Computed values

crystal; space group; system; theory; cell volume per atom [Å³/atom]
monoclinic Ag₇Sn₃; C2/m; -; r2SCAN+rVV10; 19.0
tetragonal Ru₃Rh₄; I4/mmm; -; r2SCAN; 13.6
orthorhombic Zr₃Ni₂Ge₃; Cmcm; -; r2SCAN; 16.4
rhombohedral ScInTe₃; R3m; -; r2SCAN+rVV10; 34.5
monoclinic RuRh₁₆Pt₇; Cm; -; r2SCAN; 14.2
monoclinic Ti₂V₂O₇; C2/m; -; r2SCAN+U; 12.1
half-Heusler NiZnSb; -; -; r2SCAN; 17.0
Sr16Nb7SbO24N8; Amm2; -; r2SCAN; 14.8
orthorhombic Fe₂Rh₅Si; Pbam; -; r2SCAN; 13.3
La3Cu4Ge4; Immm; -; r2SCAN+rVV10; 19.5
cubic Zr₁₂Cu₁₂O₄S; F4̄3m; spin-unpolarized; r2SCAN; 14.8
Sr3CaTi4O12; C2; -; r2SCAN; 11.8